According to HSE, O at an interstitial site near the interface between (001)-oriented bixbyite In₂O₃ and an amorphous Al₂O₃ overlayer (0.0 Å into the amorphous Al2O3 from interface 2, bonded to 2 Al + 1 O at charge +2, bonded to 4 In at charge -2) (remark: one site in one model; not converged with the cell's size; this method missed its lab check; includes rebonding) has a mass-weighted displacement ΔQ between the charge states (+2/0) of 11.7 amu^½ Å. According to HSE, substitutional zinc complexed with a native silicon interstitial (Zn_Si–Siᵢ) in Si (total spin moment of 0 μB in the +2 charge state and 1 μB in the +1 charge state) (remark: it has rearranged away from the named sites) has a mass-weighted displacement ΔQ between the charge states (+2/+1) of 0.29 amu^½ Å and a largest displacement of an atom between the charge states (+2/+1) of 0.01 Å. At the r²SCAN level, oxygen-site phosphorus (P_O) in rutile SnO₂ [P4₂/mnm] (spin state with total moment 0 μB for defect charge +7 and 1 μB for defect charge +6, metastable form of the defect at charge +6) (remark: it has rearranged away from the named sites; one charge is never the lowest (negative U); an unsure charge correction) shows a mass-weighted displacement ΔQ between the charge states (+7/+6) of 3.07 amu^½ Å and a largest displacement of an atom between the charge states (+7/+6) of 0.14 Å. According to HSE, interstitial H near the SiO₂/Ge(001) interface (7.2 Å into Ge, measured from interface 2, 2 Ge bonds (q = +1), 1 Ge bonds (q = -1)) (remark: one site in one model; a metastable level; this method missed its lab check; includes rebonding) has a mass-weighted displacement ΔQ between the charge states (0/-1) of 9.4 amu^½ Å. According to HSE, Ga_Hf near the a-HfO₂/a-InGaZn₄O₇ interface (within a-HfO₂, 1.2 Å beyond interface 2, first shell of 6 O) (remark: one site in one model; a metastable level; involves a charge at which the stack's own anions bond to each other; this method missed its lab check; includes rebonding) has a mass-weighted displacement ΔQ between the charge states (+1/0) of 9.0 amu^½ Å. According to HSE, Ga on Si's site near the interface of Si3N4 on the polar faces of GaN (5.0 Å into the amorphous Si3N4 from interface 2, the N face, (000-1), of GaN against Si3N4, at a site bonded to 4 N) (remark: one site in one model; involves a charge at which the stack's own anions bond to each other; this method missed its lab check; includes rebonding) has a mass-weighted displacement ΔQ between the charge states (+1/0) of 5.1 amu^½ Å. At the DD-r2SCAN level, a gallium-on-zinc antisite complexed with a vacant indium site (Ga_Zn–Vac_In) in indium gallium zinc oxide (InGaZnO₄) [P2/m] (cations ordered, In site, first shell of 6 O with mean distance 2.19 Å, m_tot = 2 μB at q = +2 and 1 μB at q = +1) (remark: the same atoms are lower as another defect) shows a mass-weighted displacement ΔQ between the charge states (+2/+1) of 3.01 amu^½ Å and a largest displacement of an atom between the charge states (+2/+1) of 0.20 Å. At the DD-r2SCAN level, interstitial carbon (Cᵢ) in gallium arsenide (GaAs) (total spin moment of 2 μB in the 0 charge state and 1 μB in the -1 charge state) (remark: the spin is unsure) shows a mass-weighted displacement ΔQ between the charge states (0/-1) of 6.25 amu^½ Å and a largest displacement of an atom between the charge states (0/-1) of 0.63 Å. At the DD-r2SCAN level, C on O's site next to F on O's site in alpha-quartz SiO2 [P3221] (net spin 0 μB at charge +3 and 1 μB at charge +2) (remark: one charge is never the lowest (negative U); the pair isn't bound at some charges; an unsure charge correction) shows a mass-weighted displacement ΔQ between the charge states (+3/+2) of 1.96 amu^½ Å and a largest displacement of an atom between the charge states (+3/+2) of 0.16 Å. At the r²SCAN level, a vacant germanium site (Vac_Ge) in rutile GeO₂ (total spin moment of 2 μB in the -2 charge state and 1 μB in the -3 charge state) shows a mass-weighted displacement ΔQ between the charge states (-2/-3) of 1.89 amu^½ Å and a largest displacement of an atom between the charge states (-2/-3) of 0.15 Å. At the r²SCAN level, oxygen-site fluorine complexed with hafnium-site lutetium (F_O–Lu_Hf) in monoclinic HfO₂ [P2₁/c] (O site surrounded by 3 Hf atoms averaging 2.08 Å away, m_tot(q = 0) = 0 μB, m_tot(q = -1) = 1 μB) (remark: depends on the cell's size; one charge would lose its carrier to a band) shows a mass-weighted displacement ΔQ between the charge states (0/-1) of 1.98 amu^½ Å and a largest displacement of an atom between the charge states (0/-1) of 0.17 Å. According to r²SCAN, a vacant zinc site (Vac_Zn) in zinc telluride (ZnTe) (total spin moment of 0 μB in the 0 charge state and 1 μB in the -1 charge state) (remark: the spin is unsure; one charge would lose its carrier to a band) has a mass-weighted displacement ΔQ between the charge states (0/-1) of 13.84 amu^½ Å and a largest displacement of an atom between the charge states (0/-1) of 0.65 Å. At the HSE level, H_i near the SiO₂/Si₀.₇₅Ge₀.₂₅(001) interface, Si₀.₇₅Ge₀.₂₅ strained to Si (d = 0.6 Å from interface 1 into a-SiO₂, bonding: 1 Si (q = +1), 1 Si (q = -1)) (remark: one site in one model; one charge is only metastable; includes a wider rearrangement of the stack; its rebonding leaves an atom further out short of a bond; this method missed its lab check) shows a mass-weighted displacement ΔQ between the charge states (0/-1) of 6.7 amu^½ Å. At the HSE level, oxygen-site nitrogen (N_O) in anatase (TiO₂) (spin state with total moment 1 μB for defect charge +6 and 0 μB for defect charge +5, metastable form of the defect at charge +6) (remark: it has rearranged away from the named sites; one charge is never the lowest (negative U); an unsure charge correction) shows a mass-weighted displacement ΔQ between the charge states (+6/+5) of 2.25 amu^½ Å and a largest displacement of an atom between the charge states (+6/+5) of 0.18 Å. According to HSE, a missing oxygen atom near the interface of o-HfO₂(100) on a-Al₂O₃ (site 0.1 Å inside orthorhombic HfO₂, counted from interface 2, coordinated to 1 Al and 2 Hf) (remark: one site in one model; includes a wider rearrangement of the stack; this method missed its lab check; includes rebonding) has a mass-weighted displacement ΔQ between the charge states (0/-2) of 11.4 amu^½ Å. At the DD-r2SCAN level, a silicon-on-carbon antisite complexed with interstitial fluorine (Si_C–Fᵢ) in 4H-SiC (at the h site of C, total magnetic moment 0 μ_B for q = +1 and 1 μ_B for q = 0, metastable configuration for q = +1) (remark: one charge is never the lowest (negative U)) shows a mass-weighted displacement ΔQ between the charge states (+1/0) of 5.54 amu^½ Å and a largest displacement of an atom between the charge states (+1/0) of 0.93 Å. According to HSE, interstitial H near the orthorhombic Hf₀.₅Zr₀.₅O₂(100)/amorphous SiO₂ interface (orthorhombic Hf₀.₅Zr₀.₅O₂, 2.3 Å from interface 1, O CN = 1 at q = +1, Si CN = 1 at q = -1) (remark: one site in one model; a metastable level; the H stays a proton, with its electrons on the stack's own atoms; its depth differs with its charge; this method missed its lab check; includes rebonding) has a mass-weighted displacement ΔQ between the charge states (0/-1) of 9.5 amu^½ Å. At the HSE level, interstitial H near the interface of Hf0.5Zr0.5O2/SiO2 on Si(001) (0.6 Å into the amorphous SiO2 from interface 2, the first interface of SiO2 with Hf0.5Zr0.5O2, bonded to 1 O at charge +1, bonded to 1 Hf at charge -1) (remark: one site in one model; one charge is only metastable; the H stays a proton, with its electrons on the stack's own atoms; its depth differs with its charge; this method missed its lab check; includes rebonding) shows a mass-weighted displacement ΔQ between the charge states (0/-1) of 13.1 amu^½ Å. According to HSE, interstitial Ga near the a-SiO₂/a-InGaZnO₄ interface (model 2) (d = 2.3 Å from interface 2 into a-SiO₂, bonding: 4 O (q = +3), 1 O (q = +1)) (remark: one site in one model; not converged with the cell's size; its depth differs with its charge; this method missed its lab check; includes rebonding) has a mass-weighted displacement ΔQ between the charge states (+3/+1) of 34.0 amu^½ Å. At the HISS level, Be on Al's site next to interstitial H in wurtzite AlN [P63mc] (net spin 1 μB at charge -1 and 0 μB at charge -2) (remark: one charge is never the lowest (negative U); the pair isn't bound at some charges) shows a mass-weighted displacement ΔQ between the charge states (-1/-2) of 1.53 amu^½ Å and a largest displacement of an atom between the charge states (-1/-2) of 0.34 Å. According to HSE, aluminum-site molybdenum (Mo_Al) in corundum (Al₂O₃) (spin state with total moment 0 μB for defect charge -3 and 1 μB for defect charge -4, metastable form of the defect at charge -3) (remark: a lower electronic state was found; an unsure charge correction) has a mass-weighted displacement ΔQ between the charge states (-3/-4) of 1.15 amu^½ Å and a largest displacement of an atom between the charge states (-3/-4) of 0.09 Å. According to HISS, substitutional sulfur complexed with interstitial hydrogen (S_C–Hᵢ) in cubic diamond (C) (total spin moment of 0 μB in the +1 charge state and 1 μB in the 0 charge state) has a mass-weighted displacement ΔQ between the charge states (+1/0) of 1.03 amu^½ Å and a largest displacement of an atom between the charge states (+1/0) of 0.13 Å. At the DD-r2SCAN level, cadmium-site copper (Cu_Cd) in cadmium telluride (CdTe) (total spin moment of 1 μB in the 0 charge state and 0 μB in the -1 charge state) shows a mass-weighted displacement ΔQ between the charge states (0/-1) of 3.09 amu^½ Å and a largest displacement of an atom between the charge states (0/-1) of 0.08 Å. At the HSE level, an As vacancy near the Al₂O₃/cation-terminated In₀.₅Ga₀.₅As(001) interface (depth 4.9 Å into In₀.₅Ga₀.₅As from interface 1 (top cation-terminated In₀.₅Ga₀.₅As(001)/Al₂O₃ interface), bonded to 2 Ga and 2 In) (remark: one site in one model; one charge is only metastable; includes a wider rearrangement of the stack; not converged with the cell's size; this method missed its lab check; includes rebonding) shows a mass-weighted displacement ΔQ between the charge states (+3/+1) of 19.8 amu^½ Å. At the r²SCAN level, gallium-site platinum (Pt_Ga) in gallium phosphide (GaP) (total spin moment of 0 μB in the -1 charge state and 1 μB in the -2 charge state) (remark: the spin is unsure) shows a mass-weighted displacement ΔQ between the charge states (-1/-2) of 4.04 amu^½ Å and a largest displacement of an atom between the charge states (-1/-2) of 0.19 Å. According to HISS, lanthanum-site carbon (C_La) in A-La₂O₃ (spin state with total moment 1 μB for defect charge 0 and 0 μB for defect charge -1, metastable form of the defect at charge 0) (remark: it has rearranged away from the named sites; one charge is never the lowest (negative U)) has a mass-weighted displacement ΔQ between the charge states (0/-1) of 5.61 amu^½ Å and a largest displacement of an atom between the charge states (0/-1) of 0.87 Å. According to HISS, Na on Mg's site in MgO [Fm-3m] (net spin 1 μB at charge 0 and 0 μB at charge -1) has a mass-weighted displacement ΔQ between the charge states (0/-1) of 1.53 amu^½ Å and a largest displacement of an atom between the charge states (0/-1) of 0.14 Å. According to HISS, Ti on Zr's site in monoclinic ZrO2 [P21/c] (net spin 1 μB at charge -1 and 2 μB at charge -2) has a mass-weighted displacement ΔQ between the charge states (-1/-2) of 1.38 amu^½ Å and a largest displacement of an atom between the charge states (-1/-2) of 0.12 Å. According to r²SCAN, silicon-site aluminum complexed with a silicon-on-nitrogen antisite (Al_Si–Si_N) in beta-Si₃N₄ [P6₃/m] (3-fold Si-coordinated N site, mean distance 1.73 Å, total magnetic moment 1 μB for q = +3 and 0 μB for q = +2, metastable configuration for q = +2) (remark: one charge is never the lowest (negative U)) has a mass-weighted displacement ΔQ between the charge states (+3/+2) of 1.92 amu^½ Å and a largest displacement of an atom between the charge states (+3/+2) of 0.26 Å. According to HSE, an N vacancy near the interface of SiO2 on Si3N4 (model 2) (within a-Si₃N₄, 2.2 Å beyond interface 2, first shell of 3 Si) (remark: one site in one model; not converged with the cell's size; this method missed its lab check; includes rebonding) has a mass-weighted displacement ΔQ between the charge states (+3/+1) of 9.6 amu^½ Å. At the HSE level, interstitial H near the interface of amorphous Al2O3 on β-Ga2O3(-201) (5.0 Å into the β-Ga2O3 from interface 2, bonded to 1 O at charge +1, bonded to 2 Ga at charge -1) (remark: one site in one model; one charge is only metastable; this method missed its lab check; includes rebonding) shows a mass-weighted displacement ΔQ between the charge states (+1/-1) of 6.1 amu^½ Å. At the HSE level, an O vacancy near the interface of ZrO2/SiO2 on Si(001) (2.7 Å into the amorphous SiO2 from interface 3, the second interface of SiO2 with ZrO2, at a site bonded to 1 Si + 1 Zr) (remark: one site in one model; includes a wider rearrangement of the stack; this method missed its lab check; includes rebonding) shows a mass-weighted displacement ΔQ between the charge states (+2/+1) of 14.7 amu^½ Å.